We ran r²SCAN on Zn2AuInS4 [I-42m] and found that its average Bader charge of Zn is 0.97 e, its average Bader charge of Au is 0.15 e, its average Bader charge of In is 1.35 e and its average Bader charge of S is -0.86 e.